DFT results

monoclinic HfO2 (space group P21/c), Ba on Hf's site next to Ti on Hf's site, charge -3, spin 1/2, about C1 symmetry, nucleus: O with 3 Hf at 2.13 to 2.23 Å and 1 Ti at 2.24 Å, 2.24 Å from the atom with the most spin | HSE | isotropic hyperfine interaction with the oxygen-17 nucleus -2.19 MHz | ¹⁷O anisotropic hfi parameter (A∥ − a)/2 -1.97 MHz | ¹⁷O CQ -0.46 MHz | quadrupolar asymmetry parameter ηQ 0.43 | atomic spin population (Voronoi partitioning) 0.017 electrons | local p-channel spin population (PAW-sphere projection) 0.002 electrons
HZO (HfZrO4) (space group Pc, monoclinic), F(O)–Sc(Hf) center, polar orthorhombic phase, Hf and Zr in alternate (001) planes, charge +1, spin 1/2, on the O site with 2 Hf and 1 Zr at a mean 2.11 Å, about C1 symmetry, nucleus: O with 2 Zr at 2.16 to 2.27 Å and 1 Sc at 2.25 Å, with the most spin | DD-PBE0 on HSE06 geometries (remark: a lower, rearranged state exists) | isotropic hyperfine interaction with the oxygen-17 nucleus -42.5 MHz | ¹⁷O anisotropic hfi parameter (A∥ − a)/2 -118 MHz | ¹⁷O CQ -13.3 MHz | atomic spin population (Voronoi partitioning) 0.784 electrons